DFT results

With PBE, we obtain for AlN (at 1.5 GPa) a theoretical electronic band gap of 4.07 eV. Measurements on AlN (wurtzite, P63mc) at ambient pressure find a band gap of 6.2 eV (300 K, direct).
Calculations on wurtzite SiC with PBE0 yield a theoretical electronic band gap of 3.92 eV. In experiments on it, the band gap is 3.2 eV (2H).